free-standing HfO2 slab (parent phase: tetragonal P42/nmc, orientation: (101), cation layers: 8), indexed with a = 3.6 Å, b = 3.6 Å, c = 5.2 Å, coverage of 4 H2O per 45 Å² on each surface | one-shot HSE06 on r²SCAN+rVV10 orbitals and geometries (remark: not checked against measurements; it may have no barrier to the lower form; sensitive to the arrangement of H; only metastable) | change in ionisation energy from the bare film (from the bulk band edge, mean of both faces): -1.95 eV
free-standing (101) slab of polar orthorhombic (Pca21) ZrO2 with 8 cation layers, c-axis polarization, NH-for-O substitution on both sides of the slab (3 per side, cell area 37 Å²) | one-shot HSE06 on r²SCAN+rVV10 orbitals and geometries (remark: not checked against measurements; the bare film is only metastable; it may have no barrier to the lower form; sensitive to the arrangement of H; only metastable) | change in ionisation energy from the bare film (from the bulk band edge, mean of both faces): -0.91 eV